Task: estimate the r²SCAN result for K<sub>i</sub> in orthorhombic Si<sub>2</sub>CN<sub>4</sub> (Aea2, No. 41).
Answer: r<sub>min</sub>(K–C), charge state q = +1 2.66 Å